DFT results

ordered Mg<sub>0.5</sub>Cd<sub>0.5</sub>Sc<sub>4</sub>Zr (space group I4/mmm)
functional: SCAN+rVV10
density of states within about 0.4 eV of the Fermi level: 1.336 states/eV per atom